First-principles data

Crystal; Symmetry; Case; Functional; Remark; Electronic density of states near the Fermi level (within about 0.2 eV) [states/eV per atom]
La5IrGa2; Pbam; (100) surface, 7.9 Å film; DFT (r2SCAN); -; 1.032
BaPtPdAl2; Cmme; (110) surface, 6.7 Å film; r2SCAN+SOC; doubtful; 0.473
Ta2Nb; I4/mmm; (100) slab, 6.6 Å thick film; HISS+SOC; -; 0.803
WPd3Cu2; P4/mmm; (110) slab, 5.9 Å thick film; hybrid DFT (HSE06); -; 0.418
AuCu3Al2; I41/amd; (001) surface, 23.0 Å film; hybrid DFT (HSE06); doubtful; 0.211
BaZnSn; P6_3/mmc; -; DFT (r2SCAN); -; 0.190
Sr4AuGa; P4/mmm; -; DFT (PBEsol); -; 0.913
La6GaSn2; -; (10-10) slab, ~7 Å thick, indexed on the ordered crystal's axes, outermost La replaced by Sc; DFT (PBEsol); -; 1.133
RuRh2Pt6; C2/m; (010) slab, 5.8 Å thick film; DFT (PBEsol); -; 1.746
NiCu2Al2; Cm; -; optB86b-vdW; -; 0.277
Ca2Mg4Zn; R-3m; (0001) slab, 7.4 Å thick film; vdW-DF2; doubtful; 0.630
Ni5As2; Ibam; (010) slab, 11.2 Å thick film; HSE12s; -; 0.342